Relaxed structures from a DFT study of SiI2 adsorbed on Ru/Si-terminated CsCl-type RuSi(110) precovered with 10.3 Si per nm²

They can include metastable forms and reference structures, such as a clean host or a free molecule. Learned potentials proposed many of the starting structures, and made any amorphous part.

A slab (I2Ru32Si43), relaxed in rev-vdW-DF2 with the first 32 atoms held:
77
Lattice="10.1525 0 0 -3.3842 9.5719 0 0 0 25" pbc="T T F"
Ru 0.846 1.196 6
Si 3.384 1.196 6
Ru 5.922 1.196 6
Si 8.46 1.196 6
Si 0 3.59 6
Ru 2.538 3.59 6
Si 5.076 3.59 6
Ru 7.614 3.59 6
Ru -0.846 5.982 6
Si 1.692 5.982 6
Ru 4.23 5.982 6
Si 6.768 5.982 6
Si -1.692 8.375 6
Ru 0.846 8.375 6
Si 3.384 8.375 6
Ru 5.922 8.375 6
Si 0 0 8.072
Ru 2.538 0 8.072
Si 5.076 0 8.072
Ru 7.614 0 8.072
Ru -0.846 2.393 8.072
Si 1.692 2.393 8.072
Ru 4.23 2.393 8.072
Si 6.768 2.393 8.072
Si -1.692 4.786 8.072
Ru 0.846 4.786 8.072
Si 3.384 4.786 8.072
Ru 5.922 4.786 8.072
Ru -2.538 7.179 8.072
Si 0 7.179 8.072
Ru 2.538 7.179 8.072
Si 5.076 7.179 8.072
Ru 0.848 1.195 10.128
Ru 2.542 3.598 10.124
Si 5.068 3.605 10.15
Ru 7.629 3.579 10.149
Ru 4.244 5.973 10.129
Ru 0.812 8.4 10.117
Ru 5.916 8.369 10.124
Si 3.367 1.222 10.159
Ru 5.931 1.194 10.159
Si 8.478 1.177 10.165
Si 0.024 3.579 10.165
Ru -0.841 5.975 10.159
Si 1.714 5.976 10.16
Si 6.751 5.985 10.15
Si -1.722 8.383 10.159
Si 3.398 8.357 10.16
Si 6.791 2.4 12.138
Si 8.462 4.762 12.138
Si 0.001 7.248 12.126
Si 1.628 9.548 12.125
Ru 2.488 0.036 12.24
Ru -0.79 2.353 12.232
Si 1.716 2.439 12.225
Ru 4.19 2.441 12.215
Ru 0.92 4.777 12.234
Ru 5.896 4.805 12.245
Ru 2.527 7.186 12.151
Ru 7.556 7.201 12.215
Ru 4.262 9.504 12.234
Si 6.733 9.534 12.225
Si 3.405 4.839 12.313
Si 5.034 7.142 12.314
Si 0.74 6.261 14.231
Si 2.802 9.18 14.231
Si 4.22 1.09 14.258
Si 7.645 1.539 14.261
Si 5.742 3.205 14.266
Si -0.595 4.242 14.261
Si 7.352 5.481 14.266
Si -1.315 7.619 14.26
Si 1.981 0.392 14.658
Si -0.211 1.942 14.656
Si 2.285 7.357 15.601
I 4.267 5.956 16.131
I 1.203 8.121 17.717

A slab (I2Ru32Si43), relaxed in rev-vdW-DF2 with the first 32 atoms held:
77
Lattice="10.1525 0 0 -3.3842 9.5719 0 0 0 25" pbc="T T F"
Ru 0.846 1.196 6
Si 3.384 1.196 6
Ru 5.922 1.196 6
Si 8.46 1.196 6
Si 0 3.59 6
Ru 2.538 3.59 6
Si 5.076 3.59 6
Ru 7.614 3.59 6
Ru -0.846 5.982 6
Si 1.692 5.982 6
Ru 4.23 5.982 6
Si 6.768 5.982 6
Si -1.692 8.375 6
Ru 0.846 8.375 6
Si 3.384 8.375 6
Ru 5.922 8.375 6
Si 0 0 8.072
Ru 2.538 0 8.072
Si 5.076 0 8.072
Ru 7.614 0 8.072
Ru -0.846 2.393 8.072
Si 1.692 2.393 8.072
Ru 4.23 2.393 8.072
Si 6.768 2.393 8.072
Si -1.692 4.786 8.072
Ru 0.846 4.786 8.072
Si 3.384 4.786 8.072
Ru 5.922 4.786 8.072
Ru -2.538 7.179 8.072
Si 0 7.179 8.072
Ru 2.538 7.179 8.072
Si 5.076 7.179 8.072
Ru 0.846 1.196 10.124
Si 3.37 1.21 10.149
Si 8.475 1.184 10.149
Si 0.017 3.58 10.149
Ru 2.543 3.596 10.095
Si 5.064 3.593 10.147
Si 1.7 5.973 10.148
Si 6.761 5.992 10.148
Si -1.709 8.384 10.149
Si 3.396 8.371 10.147
Ru 5.918 8.368 10.095
Ru 5.922 1.197 10.15
Ru 7.576 3.617 10.181
Ru -0.846 5.982 10.15
Ru 0.884 8.348 10.181
Ru 4.23 5.982 10.274
Si 6.777 2.418 12.146
Si 8.44 4.769 12.146
Si 0.021 7.196 12.146
Si 1.683 9.547 12.146
Ru 2.503 0.025 12.209
Ru -0.811 2.368 12.21
Si 1.713 2.422 12.239
Ru 4.19 2.431 12.162
Si 3.295 4.66 12.217
Ru 0.895 4.76 12.162
Ru 7.565 7.205 12.162
Si 5.165 7.304 12.216
Ru 4.271 9.534 12.162
Si 6.747 9.542 12.239
Ru 5.761 4.9 12.681
Ru 2.699 7.065 12.681
Si 4.195 1.009 14.211
Si 7.651 1.384 14.21
Si -0.447 4.291 14.21
Si -1.245 7.674 14.21
Si 5.714 2.979 14.292
Si 7.556 5.587 14.291
Si 4.23 5.982 14.275
Si 0.904 6.379 14.292
Si 2.748 8.986 14.292
Si 1.931 0.43 14.639
Si -0.238 1.964 14.641
I 3.131 4.427 16.025
I 5.33 7.538 16.025

A slab (I2Ru32Si43), relaxed in rev-vdW-DF2 with the first 32 atoms held:
77
Lattice="10.1525 0 0 -3.3842 9.5719 0 0 0 25" pbc="T T F"
Ru 0.846 1.196 6
Si 3.384 1.196 6
Ru 5.922 1.196 6
Si 8.46 1.196 6
Si 0 3.59 6
Ru 2.538 3.59 6
Si 5.076 3.59 6
Ru 7.614 3.59 6
Ru -0.846 5.982 6
Si 1.692 5.982 6
Ru 4.23 5.982 6
Si 6.768 5.982 6
Si -1.692 8.375 6
Ru 0.846 8.375 6
Si 3.384 8.375 6
Ru 5.922 8.375 6
Si 0 0 8.072
Ru 2.538 0 8.072
Si 5.076 0 8.072
Ru 7.614 0 8.072
Ru -0.846 2.393 8.072
Si 1.692 2.393 8.072
Ru 4.23 2.393 8.072
Si 6.768 2.393 8.072
Si -1.692 4.786 8.072
Ru 0.846 4.786 8.072
Si 3.384 4.786 8.072
Ru 5.922 4.786 8.072
Ru -2.538 7.179 8.072
Si 0 7.179 8.072
Ru 2.538 7.179 8.072
Si 5.076 7.179 8.072
Ru 0.846 1.196 10.106
Ru 2.542 3.595 10.108
Ru 7.625 3.582 10.138
Ru 4.23 5.982 10.126
Ru 0.836 8.383 10.138
Ru 5.918 8.37 10.108
Si 3.376 1.227 10.164
Ru 5.922 1.196 10.16
Si 8.469 1.166 10.164
Si 0.032 3.592 10.164
Si 5.063 3.601 10.162
Ru -0.846 5.982 10.16
Si 1.707 5.974 10.162
Si 6.753 5.991 10.162
Si -1.724 8.373 10.164
Si 3.397 8.364 10.162
Ru 2.489 0.035 12.176
Ru -0.797 2.358 12.176
Si 1.695 2.397 12.23
Si 6.778 2.423 12.154
Ru 4.176 2.457 12.213
Ru 0.924 4.756 12.213
Ru 5.885 4.813 12.219
Si 8.435 4.767 12.153
Si 0.025 7.198 12.154
Ru 2.576 7.153 12.219
Ru 7.537 7.209 12.212
Si 1.683 9.542 12.153
Ru 4.285 9.509 12.212
Si 6.766 9.568 12.23
Si 3.398 4.805 12.285
Si 5.063 7.16 12.284
Si 4.484 1.009 14.268
Si 7.36 1.383 14.268
Si 5.658 3.2 14.285
Si -0.543 4.564 14.268
Si 7.33 5.564 14.285
Si 1.131 6.401 14.286
Si -1.149 7.401 14.268
Si 2.803 8.765 14.285
Si 2.388 0.106 14.607
Si -0.696 2.287 14.607
Si 0.846 1.197 15.969
I 2.043 2.889 17.323
I 6.417 9.075 17.32

A slab (Ru32Si42), relaxed in rev-vdW-DF2 with the first 32 atoms held:
74
Lattice="10.1525 0 0 -3.3842 9.5719 0 0 0 25" pbc="T T F"
Ru 0.846 1.196 6
Si 3.384 1.196 6
Ru 5.922 1.196 6
Si 8.46 1.196 6
Si 0 3.59 6
Ru 2.538 3.59 6
Si 5.076 3.59 6
Ru 7.614 3.59 6
Ru -0.846 5.982 6
Si 1.692 5.982 6
Ru 4.23 5.982 6
Si 6.768 5.982 6
Si -1.692 8.375 6
Ru 0.846 8.375 6
Si 3.384 8.375 6
Ru 5.922 8.375 6
Si 0 0 8.072
Ru 2.538 0 8.072
Si 5.076 0 8.072
Ru 7.614 0 8.072
Ru -0.846 2.393 8.072
Si 1.692 2.393 8.072
Ru 4.23 2.393 8.072
Si 6.768 2.393 8.072
Si -1.692 4.786 8.072
Ru 0.846 4.786 8.072
Si 3.384 4.786 8.072
Ru 5.922 4.786 8.072
Ru -2.538 7.179 8.072
Si 0 7.179 8.072
Ru 2.538 7.179 8.072
Si 5.076 7.179 8.072
Ru 0.846 1.197 10.111
Ru 2.546 3.6 10.107
Ru 7.623 3.584 10.146
Ru 0.838 8.381 10.146
Ru 5.915 8.364 10.107
Si 3.372 1.224 10.16
Ru 5.922 1.196 10.152
Si 8.473 1.169 10.161
Si 0.03 3.587 10.161
Si 5.069 3.61 10.167
Ru -0.846 5.982 10.152
Si 1.715 5.983 10.166
Ru 4.23 5.982 10.151
Si 6.746 5.982 10.167
Si -1.722 8.378 10.16
Si 3.391 8.354 10.166
Si 6.798 2.4 12.144
Si 8.463 4.756 12.144
Si -0.003 7.209 12.144
Si 1.663 9.565 12.144
Ru 2.483 0.039 12.208
Ru -0.79 2.354 12.209
Si 1.717 2.428 12.207
Ru 4.186 2.452 12.196
Ru 0.918 4.764 12.195
Ru 7.544 7.201 12.196
Ru 4.275 9.512 12.195
Si 6.744 9.536 12.207
Si 3.4 4.808 12.323
Ru 5.89 4.809 12.271
Ru 2.571 7.156 12.271
Si 5.061 7.157 12.323
Si 4.23 1.005 14.223
Si 7.617 1.387 14.221
Si -0.461 4.321 14.22
Si -1.23 7.641 14.223
Si 5.727 3.084 14.274
Si 7.462 5.537 14.274
Si 1.002 6.427 14.273
Si 2.735 8.878 14.273
Si 1.953 0.413 14.616
Si -0.259 1.978 14.617
